compound	case	functional	remark	result
Ta-doped 2H-MoTe₂ (P63/mmc) with 2% of Mo sites substituted (2.6×10²⁰ cm⁻³)	neutral dopants periodically arranged in the layered bulk, cell fixed to the undoped r2SCAN+rVV10 one, spin-orbit interaction omitted	LAK on r2SCAN+rVV10 geometries	the same calculation in HSE06 missed its lab check	optical effective mass along c of the undoped host in the rigid-band approximation at the same hole concentration 1.71 m_e; rigid-band in-plane (⊥ c) optical effective mass of the undoped host at the same hole density 0.971 m_e
GaAlAs₂ in the P-4m2 structure with 6.25% C occupancy of the As sublattice (1.4×10²¹ cm⁻³)	ordered-alloy model without spin-orbit coupling, periodic arrangement of neutral dopant atoms, undoped bulk r2SCAN cell dimensions	LAK on r2SCAN geometries	the same calculation in HSE06 missed its lab check	optical effective mass along c of the undoped host in the rigid-band approximation at the same hole concentration 0.527 m_e; rigid-band in-plane (⊥ c) optical effective mass of the undoped host at the same hole density 0.525 m_e
F_O-doped Zn₂SnO₄ (P₄₁₂₂) at 3.12% site fraction, 1.5×10²¹ F/cm³	q = 0 dopants repeated periodically, site bonded to 3 Zn and 1 Sn, r2SCAN lattice constants of the undoped host, site point group 1, spin-orbit omitted	DFT (r2SCAN)	the same calculation in HSE06 missed its lab check; another form is close in energy, and other methods may prefer it	optical effective mass along the c axis (undoped host, rigid bands, same electron concentration) 0.465 m_e; Drude effective mass transverse to the c axis of the dopant-free host with the same number of electrons in rigid bands 0.474 m_e
InAlP₂ (P-4m2) with Se replacing 1.56% of the P atoms, i.e. 3.4×10²⁰ Se atoms per cm³	ordered-alloy model without spin-orbit coupling, periodic arrangement of neutral dopant atoms, undoped bulk r2SCAN cell dimensions	LAK on r2SCAN geometries	the same calculation in HSE06 missed its lab check	optical effective mass along the c axis (undoped host, rigid bands, same electron concentration) 0.331 m_e; Drude effective mass transverse to the c axis of the dopant-free host with the same number of electrons in rigid bands 0.555 m_e